Simulation summary

Calculations on F8PbRuTl2 [P2/m] with r2SCAN shifted to the HSE06 gap yield a theoretical absorption onset energy minus bandgap of 1.06 eV, a photon energy hν at the 10 per micron onset of direct absorption of 3.62 eV, an optical absorption coefficient for vertical transitions at a wavelength of 589 nm of 0.00 per μm and a photovoltaic efficiency limit of a 0.5 μm film from direct optical transitions of 3.8 %.
With DFT-HSE06, we obtain for AgF6PbSc [P-31c] a theoretical band gap of 5.13 eV.
With DFT-r2SCAN, we obtain for O5Pb2Te [C2/c] a mean Bader atomic volume of lead of 21.4 Å^3, a mean Bader atomic volume of tellurium of 8.8 Å^3 and a mean Bader atomic volume of oxygen of 13.4 Å^3.
Calculations on GaPd5Sc6 [Cmmm] with DFT-r2SCAN yield a 3d orbital population per Sc atom (occupied states) of 1.7, a centre of gravity of the occupied Sc 3d states with respect to the Fermi energy of -2.32 eV, a 4d orbital population per Pd atom (occupied states) of 9.3, a centre of gravity of the occupied Pd 4d states with respect to the Fermi energy of -3.65 eV, a 4s orbital population per Ga atom (occupied states) of 1.3 and a centre of gravity of the occupied Ga 4s states with respect to the Fermi energy of -6.56 eV.
Calculations on TbMoB4 [Pbam] with DFT-r2SCAN yield an atomic volume of 10.6 Å^3/atom.
Calculations on O2Sb2Sr5 [Ima2] with r2SCAN+rVV10 yield a heat of formation of -2.04 eV/atom.
With DFT-r2SCAN, we obtain for B24Ca3Y [Cmmm] an intraband plasma frequency of 3.09 eV, a Fermi velocity vF (rms) of 8.41 ×10⁵ m/s, a figure of merit ρ0λ of 43.5 ×10⁻¹⁶ Ω m², a minimum plasma frequency of 2.31 eV, an ωp,max of 3.42 eV and a resistivity–mean free path product along the best axis of 35.4 ×10⁻¹⁶ Ω m².
With r2SCAN+rVV10, we obtain for Se4SnTa [C2/m] a shear modulus of 22.3 GPa, a Young's modulus of elasticity of 54.9 GPa, a ν of 0.23, a crystallographic density Dx of 6.80 g/cm3, a bulk modulus −V(∂P/∂V) of 28.0 GPa and a universal elastic anisotropy index of 2.7.